Simulation summary

Compound  Symmetry  Method  Result
monoclinic K1 Te3  C2/m, no. 12  PBEsol  density ρ 4.458 g cm⁻³; mean nearest-neighbor separation 3.006 Å; cell parameter a 16.12 Å; b-axis lattice constant 5.816 Å; unit-cell edge length c 6.725 Å; β (conventional cell) 94.37 deg
tetragonal Al3 Ni1 Ru2  P4/mmm, no. 123  vdW-DF2  N(E) within ~0.2 eV of EF 0.539 states/eV per atom